Calculated properties

We ran r2SCAN meta-GGA on Cl substituting for Al at the Σ11 (113)[1-10] symmetric tilt grain boundary in L12 Al3Sc (substituting for Al 2.6 Å from the boundary plane, one solute atom per 1.11 nm²) (remark: not checked against measurements) and found that its E_seg vs. substitutional solute in bulk Al3Sc (E_seg < 0: segregation favored) is -0.58 eV.